Simulation summary

Crystal  Space group  System  Functional  Mean density of states in a window of roughly ±0.2 eV centred on EF [states/eV per atom]
(0001) hexagonal V₃S₄ surface  P6₃/m  t_film = 8.0 Å  vdW-DF  0.929